DFT results

optB86b-vdW on r2SCAN geometries run on NbC (columbium carbide) (Fm-3m), Ag diffusion by exchange with a vacancy, occupying the C lattice site, associated with a missing C atom (remark: not checked against measurements) finished: solute–vacancy binding enthalpy at 0 K (positive when the pair is bound) = 0.01 eV
HSE06 on r2SCAN geometries run on amorphous InGaZnO_x (In/Ga/Zn molar ratio 1/4/1), Zn atom (bonded to 4 O at 1.94 to 2.17 Å), sample 4, generated by quenching, no defect introduced (remark: such values missed their lab check; a learned potential made the glass) finished: nuclear quadrupole coupling constant C_Q of ⁶⁷Zn = 21.0 MHz
r2SCAN+rVV10//rev-vdW-DF2 run on Mo(PF3)6 adsorbed on the Mo(110) surface precovered with 8.0 × 10^14 CO/cm², A = 1.75 nm² (remark: the same calculation in rev-vdW-DF2 missed its lab check on clean surfaces) finished: adsorption energy (negative values indicate binding) = -0.77 eV, change in adsorption energy relative to the clean surface (positive = weaker binding) = -0.11 eV
r2SCAN+rVV10 on rev-vdW-DF2 geometries run on uncoated RuAl(110) substrate, ordered monolayer of the phosphonic acid C7H9O3P (R-PO(OH)2 → RPO3H* + ½ H2, R = benzyl) (remark: not checked against measurements; r2SCAN+rVV10's magnetism here may be an artefact; a small difference, which magnifies errors) finished: differential reaction energy per molecule from 3.19 to 3.99 molecules/nm² (negative = favorable) = -2.0 eV